DFT results

Ru(0001), with a quarter layer of O in hcp hollows (2×2), C atom (bonded to 3 H and Hf) of intact adsorbed Hf(MeCp)2Me(OMe), coverage 0.57 per nm²; r2SCAN+rVV10 (remark: at best metastable, as a reacted form is lower); smallest bonded C–H distance: 1.09 Å; longest C-H bond distance: 1.11 Å; carbon–hafnium bond length: 2.38 Å; perpendicular height above the outermost heavy atom of the adsorbate-free substrate: 1.5 Å
pristine monoclinic HfO₂(-111), C atom (bonded to 3 H and Al, and to Hf of the surface) of intact adsorbed AlMe3, at a coverage of 0.76/nm²; r2SCAN+rVV10; smallest bonded C–H distance: 1.09 Å; longest C-H bond distance: 1.10 Å; carbon–aluminum bond length: 2.10 Å; C–Hf(surf) bond length: 2.52 Å; perpendicular height above the outermost heavy atom of the adsorbate-free substrate: 1.6 Å
clean β-Si₃N₄(0001) surface, C atom (in C10H29N5Ta; bonded to 3 H and N; C-N 1.46 Å; one of 7 alike) of reacted Ta(NMe2)5 (split into C8H23N4Ta (on N and Si), H (on N) and C2H6N (on Si)), at a coverage of 0.67/nm²; r2SCAN+rVV10 (remark: the surface is metastable, as it has a lower form; other products may be lower); smallest bonded C–H distance: 1.09 Å; longest C-H bond distance: 1.10 Å; perpendicular height above the outermost heavy atom of the adsorbate-free substrate: 3.4 Å
SiO₂ (amorphous, dried, strained and exposed Si, free OH: 1.4/nm²), C atom (bonded to 2 H and 2 C; C-C 1.51 to 1.52 Å) of intact adsorbed (benzene)(1,3-cyclohexadiene)ruthenium, at a coverage of 0.69/nm²; r2SCAN+rVV10 (remark: one small patch, and a learned potential made the glass; the surface is metastable, as it has a lower form); smallest bonded C–H distance: 1.09 Å; longest C-H bond distance: 1.10 Å; perpendicular height above the outermost heavy atom of the adsorbate-free substrate: 2.2 Å